Simulation summary

Formula, Symmetry, System, Functional, Result
orthorhombic Ag2PdO2, No. 71, +0.75% shear strain between [010] and [001], DFT (PBEsol), mean distance to the closest neighbouring atom 2.126 angstrom; shortest center-to-vertex distance in the Ag coordination polyhedron 2.249 angstrom; maximum distance from Ag to its first-shell neighbors 2.251 angstrom
Sb2Se3, -, sheet, DFT (PBEsol), mean distance to the closest neighbouring atom 2.692 angstrom; height difference Δz between the highest and lowest atoms 6.029 angstrom; lattice parameter a 3.971 angstrom; b-axis lattice constant 9.941 angstrom; d_avg (Se site to first-shell neighbours) 2.859 angstrom